Within PET-OMat-S (machine-learned potential), trigonal InAuPdSb [No. 156] is found to have a ΔE_f of -0.3 eV per atom.

Ga4P3As [P-4m2] was studied in PET-MAD-S 1.6 (machine-learned potential), where its ΔE_f equals -0.5 eV per atom.